Q: What does r2SCAN+rVV10 give for a surface Ta atom (bonded to H and 5 N; 0.5 Å below the adsorbate-free surface's top heavy atom) beside adsorbed atomic H on adsorbate-free cubic-phase TaN(100) with structural distortion (coverage 0.65 per nm²) (remark: the thin slab distorts; the surface is metastable, as it has a lower form)?
A: The bond length Ta-H is 1.79 Å, the shortest bond length Ta-N is 2.18 Å and the longest bond length Ta-N is 2.36 Å.

Q: What does r2SCAN+rVV10 give for a surface Ta atom (bonded to H and 10 Ta, and to C of the adsorbate; 0.1 Å above the adsorbate-free surface's top heavy atom; one of 2 alike) beside reacted ZnEt2 (split into C2H5Zn (on Ta) and C2H5 (on Ta)) on pristine tantalum (110) substrate (coverage 0.81 per nm²) (remark: other products may be lower)?
A: The bond length Ta-H is 2.16 Å, the shortest bond length Ta-Ta is 2.80 Å, the longest bond length Ta-Ta is 3.34 Å and the bond length Ta-C (to the adsorbate) is 2.47 Å.